DFT results

LDA gives AlRh₂Nb [P4/mmm, no. 123] (remark: doubtful: it includes the strain energy of another functional's geometry) a formation energy from the elements of -0.79 eV atom⁻¹.
r²SCAN+D3(BJ) predicts that KNa2H3 [Immm] has a formation energy from the elements of -0.29 eV atom⁻¹.
optB86b-vdW gives AgYBaS₂Se [Cmcm, no. 63] (remark: doubtful: it includes the strain energy of another functional's geometry) a formation energy from the elements of -1.73 eV atom⁻¹.
RPA@r²SCAN gives AlPtTa [F4̄3m, no. 216] a formation energy from the elements of -0.69 eV atom⁻¹.
r2SCAN predicts that Al₂CdBa₂O₆ [C2/m, no. 12] has a formation energy from the elements of -2.58 eV atom⁻¹.
r2SCAN gives Sc3IrRuTl [I4/mmm] a formation energy from the elements of -0.77 eV atom⁻¹.
LDA predicts that W3Ti [Pmm2] (remark: doubtful: it includes the strain energy of another functional's geometry) has a formation energy from the elements of 0.07 eV atom⁻¹.
LDA gives SnAg₂Au₂Sb [I4mm, no. 107] (remark: doubtful: it includes the strain energy of another functional's geometry) a formation energy from the elements of -0.05 eV atom⁻¹.
PBEsol+D3(BJ) predicts that ZnSrO₂ [R3̄m, no. 166] has a formation energy from the elements of -2.06 eV atom⁻¹.
r2SCAN gives ordered In₀.₅Ga₀.₂₅Al₀.₂₅P₀.₇₅Sb₀.₂₅ [Cm, no. 8] a formation energy from the elements of -0.37 eV atom⁻¹.
SevenNet-0 (machine-learned potential) predicts that HfCu₂Br₆ [R3̄, no. 148] has a formation energy from the elements of -1.02 eV atom⁻¹.
rev-vdW-DF2 predicts that ZrAuAl [P-6m2] has a formation energy from the elements of -0.65 eV atom⁻¹.